Simulation summary

formula  case  method  remark  result
wurtzite Al0.67Sc0.33N with Mg on 2.08% of the cation sites and Hf on 2.08% of the cation sites  stress-free, one quasi-random Al30Sc16HfMgN48 cell  LDA  not checked against measurements  lattice parameter a 3.265 Å; cell length c 4.910 Å
the reaction SiH3N(CH3)2* → SiH2N(CH3)2* + H* on Si-terminated hexagonal MoSi2(10-11)  -  rev-vdW-DF2  not checked against measurements; the surface itself rearranges  reaction energy for separately adsorbed reactants and products -1.31 eV
4H-carborundum  tellurium incorporated on the carbon sublattice, neutral defect on a quasi-cubic C site of the 4H lattice  PBEsol  from a small supercell, whose images affect the defect strongly  minimum principal value of the onsite force-constant tensor Φii of the tellurium atom 19.6 eV/Å²; on-site force constant of Te along the intermediate principal axis 22.5 eV/Å²; on-site spring constant k_max of tellurium in the direction of greatest stiffness 23.4 eV/Å²
bare (0001) face of ruthenium  reaction HfCl4 → HfCl3* + Cl* at a full inhibitor layer of diethyl disulfide (bound by Et2S2 → 2 C2H5S*; 2.5 per nm²), less one molecule per cell,, slab cell with a surface area of 1.57 nm²  rev-vdW-DF2//r2SCAN+rVV10  not checked against measurements; from a constrained structure, not a true saddle; the inhibitors move aside, over an unknown barrier  ETS − E(separated reactants) -2.39 eV; barrier height measured from the adsorbed state 0.25 eV; shift of the transition-state energy by the inhibitor, inhibited less uninhibited surface, each at its best site -0.07 eV
reaction of SiF3-N(SiH3)2 (Si3N4 cluster model) with two HF in water to break the Si–N bond  with 3 extra water molecules treated explicitly, 1 mol L⁻¹ preassembled etchant, via an associative pathway  ωB97M-V/SMD//B3LYP-D4  this method missed its lab check  electronic energy of INT3 (adduct) relative to the separated reactants -100.8 kJ/mol; electronic energy of the fourth transition state relative to the separated reactants (Si-N breaks and 2 H transfers) -67.6 kJ/mol; relative electronic energy of the product complex (separated reactants set to zero) -142.2 kJ/mol
shorted SrMoO3(001)/PbZr0.5Ti0.5O3(001)/SrMoO3(001) MFM stack (tetragonal P4mm ferroelectric, MoO2 electrode termination)  17 cation planes thick, ending in PbO, ordered alloy, cubic perovskite SrMoO3 strained to fit the film, abrupt single-domain model  PBEsol with a finer k-mesh on r2SCAN+rVV10 geometries  the same calculation in HSE06 missed its lab check; sensitive to spin; carriers spilled into the film in r2SCAN+rVV10, so barriers and fields reflect a pinned band edge, not the interface  n-type Schottky barrier with polarisation pointing away from the interface 0.64 eV; electron Schottky barrier height with polarization pointing toward the interface -0.29 eV; p-type Schottky barrier with polarisation pointing away from the interface 1.77 eV; Φp (P pointing toward the interface) 2.70 eV
protolytic elimination of HCl from BCl3 + (CH3)2NNH2 to form BCl2NHN(CH3)2 in the gas phase  -  ωB97X-D3(BJ)  -  Δ‡S at 298 K and 1 bar (singlet PES, referenced to separated reactants) -167.2 J/(mol K); zero-point energy correction to the activation enthalpy from separated reactants (singlet pathway) -5.3 kJ/mol
amorphous Al2O3 with 7.2 OH/nm²  reaction O-H* + CoCp(CO)2 → O-Co(CO)2* + CpH (CoCp(CO)2 = dicarbonyl(cyclopentadienyl)cobalt), slab cell with a surface area of 1.11 nm²  rev-vdW-DF2//r2SCAN+rVV10  not checked against measurements; one patch of a glass that a learned potential made; the slab has a lower form  reaction energy from the separated reactants to the adsorbed products -0.05 eV; overall energy change of reaction from isolated reactants to isolated products 0.29 eV; gaseous product desorption energy 0.34 eV